DFT results

Calculations on Bi on Ta's site in amorphous Ta40W35Si25 (mean over sites) with PBEsol on r²SCAN geometries (remark: not checked against measurements; a learned potential made the glass; only 2 sites gave a value) yield an E_sub with μ_Bi and μ_Ta set to the bulk elements of 3.14 eV.

With RPBE on r²SCAN geometries, we obtain for Re on Ru's site in amorphous Ru50Ti50 (mean over sites) (remark: not checked against measurements; a learned potential made the glass) an E_sub with μ_Re and μ_Ru set to the bulk elements of 0.58 eV.